DFT results

| crystal | space group | system | method | remark | result | experimental value |
|---|---|---|---|---|---|---|
| rhombohedral La$_7$MgMn$_4$Fe$_3$O$_{24}$ | R3 | - | HSE06 hybrid DFT | - | magnetic moment 0.0 μB/atom | - |
| Ba2Sr2La12Ni16Sn29Sb3 | Cmm2 | - | DFT (PBEsol) | - | ρ$_{calc}$ 7.66 g/cc; ΔE vs. competing phases 21 meV per atom; DOS at E$_F$ 0.48 per eV per atom | - |
| rhombohedral LiCrF$_6$ | R$\bar{3}$ | - | r²SCAN+U | - | B$_0$ 19 GPa | - |
| monoclinic CsSc$_{10}$Te$_{12}$ | P2/m | species: Cs, start: crystal | r2SCAN meta-GGA | the crystal is unstable | mean energy to give off all its Cs as a solid 0.61 eV per Cs atom | - |
| BaTi6O13 | P-1 | - | the study of doping limits (r²SCAN, against HSE06's band edges) | - | n-type dopability limit below the conduction-band minimum (CBM) 0.13 eV; Fermi-level limit for hole doping, measured upward from the top of the valence band 1.80 eV | - |
| Bi6MgO4(PO4)4 | P-1 | - | HSE06 hybrid DFT | - | calculated band gap 4.8 eV | - |
| monoclinic LiVO$_2$(OH)$_2$ | P2$_1$ | - | r2SCAN meta-GGA | - | cell volume per atom 13 Å^3/atom | - |
| Ca3CdSe4 | Pm-3m | - | r2SCAN meta-GGA | - | ε$_∞$ (r2SCAN) 7.41 | - |
| monoclinic Ta$_{12}$S$_7$ | P2/c | - | r2SCAN meta-GGA | - | magnetic moment 0.0 μB/atom | - |
| (001) monoclinic Sr$_{32}$O$_{31}$ surface | P2/m | - | r2SCAN meta-GGA | on the first side of (001), next to Sr | energy barrier for dissociating gaseous CH$_4$ on the surface (r²SCAN) 0.95 eV; r2SCAN TS energy for CH$_4$ dissociation relative to the gas-phase molecule and clean surface 0.95 eV; r2SCAN energy of CH$_4$ fragments coadsorbed on neighboring sites -1.22 eV | - |
| monoclinic GeSi$_2$O$_6$ | C2/c | - | r2SCAN meta-GGA | - | cell volume per atom 14 Å^3/atom | - |
| (110) base-centered orthorhombic (BCO) nitinol surface | - | non-spin-polarized | r2SCAN meta-GGA | - | WF 3.1 eV | - |
| monoclinic Cu$_2$Ta$_4$O$_{11}$ | C2/c | - | DD-RSH-CAM with spin-orbit coupling | - | calculated bandgap difference (lowest direct − fundamental, DD-RSH-CAM) 0.29 eV | - |
| orthorhombic MnAl$_2$Ge | Cmcm | - | r2SCAN meta-GGA | - | largest local moment 1.91 μ_B; μ$_{0M}$ 0.00 T; magnitude of the spin polarization at the Fermi level 0.00 %; lowest energy among non-FM spin configurations, referenced to FM -146 meV per magnetic atom | - |
| monoclinic DyLuCu$_2$O$_4$ | P2/m | - | optB86b-vdW | - | ΔE$_f$ -2.5 eV per atom | - |
| rock-salt barium telluride | - | - | PBE0 | - | calculated direct band gap 3.40 eV; ρ$_{calc}$ 5.03 g/cc | density = 5.13 g/cm³ (298 K) |
| tetragonal MnIrGa$_2$ | I4/mmm | - | r2SCAN meta-GGA | - | elastic shear modulus 58 GPa; modulus of elasticity in tension 154 GPa | - |
| rhombohedral lanthanum yttrium oxide | R$\bar{3}$ | - | r2SCAN meta-GGA | - | cell volume per atom 16 Å^3/atom | - |
| monoclinic Ta$_{30}$N$_{49}$ | Cm | - | r2SCAN meta-GGA | - | elastic shear modulus 104 GPa; modulus of elasticity in tension 273 GPa | - |
| tetragonal cadmium germanium nitride | I$\bar{4}$2d | - | DD-r²SCANH with spin-orbit coupling | - | calculated band gap 2.3 eV | - |
| trigonal Ca$_4$Ta$_2$O$_9$ | P$\bar{3}$c1 | - | r2SCAN meta-GGA | - | ρ$_{calc}$ 5.49 g/cc; ΔE vs. competing phases 16 meV per atom; cohesive energy per atom 6.63 eV per atom | - |
| MgIn2Se4 | I-4 | (101) surface | r²SCAN+rVV10 | may be polar | surface energy γ 0.6 J m-2 | - |
| AgAuF4 | Cmc21 | - | r²SCAN+rVV10 | - | ρ$_{calc}$ 7.13 g/cc; ΔE vs. competing phases 40 meV per atom; cohesive energy per atom 2.97 eV per atom | - |
| rhombohedral Rb$_2$CoTe$_3$O$_{12}$ | R$\bar{3}$m | - | r²SCANh | - | calculated direct band gap 1.99 eV; ρ$_{calc}$ 5.45 g/cc; ΔE vs. competing phases -21 meV per atom | - |